{"formula": "amorphous HfO2 surface with an OH density of 6.7 nm⁻²", "case": "reaction O-H* + Si3H8 → O-SiH(SiH3)2* + H2, cell footprint 1.19 nm²", "xc": "HSE06-D3(BJ)//r2SCAN+rVV10", "remark": "not checked against measurements; one patch of a glass that a learned potential made", "reaction energy before product desorption, relative to the separated reactants [eV]": -1.39, "overall reaction energy, separated reactants to separated products [eV]": -1.27, "desorption energy of the gaseous by-product [eV]": 0.13}